Computed values

[MACE-MPA-0+D3(BJ) (machine-learned potential)] Li8HfO6 in R-3, +3% biaxial strain in the (0001) plane: strain energy = 10.43 meV atom⁻¹, average of the two in-plane principal stresses (tension taken as positive) = 6.095 GPa
[PET-MAD-S 1.6 (machine-learned potential)] trigonal Ba₃SrNb₂O₉ in P3̄m1, ε_[0001] = +2%, uniaxial: strain energy = 1.244 meV atom⁻¹, tension-positive uniaxial stress = 1.305 GPa
[PBE+SOC] HfSiC2 in P63mc, +1% biaxial strain in the (10-10) plane: strain energy = 2.584 meV atom⁻¹, average of the two in-plane principal stresses (tension taken as positive) = 3.067 GPa
[PET-MAD-S 1.6 (machine-learned potential)] Sr2Cu3InO7 in Pmmm, +2% uniaxial strain along [001]: strain energy = 2.343 meV atom⁻¹, tension-positive uniaxial stress = 2.996 GPa
[PBEsol] GaAl2PAs2 in P3m1, +2% biaxial strain in the (0001) plane: strain energy = 8.840 meV atom⁻¹, average of the two in-plane principal stresses (tension taken as positive) = 3.179 GPa
[MACE-MPA-0 (machine-learned potential)] BiRuO3 in R3c, +2% biaxial strain in the (0001) plane: strain energy = 6.777 meV atom⁻¹, average of the two in-plane principal stresses (tension taken as positive) = 4.260 GPa
[GFN1-xTB (tight binding)] CoNi2Si6 in P-3m1, -0.75% biaxial strain in the (0001) plane: strain energy = 0.970 meV atom⁻¹, average of the two in-plane principal stresses (tension taken as positive) = -1.450 GPa
[WC] triclinic BiSbAs₂O₁₀ in P1̄, +1% biaxial strain parallel to (100): strain energy = 0.946 meV atom⁻¹, average of the two in-plane principal stresses (tension taken as positive) = 1.057 GPa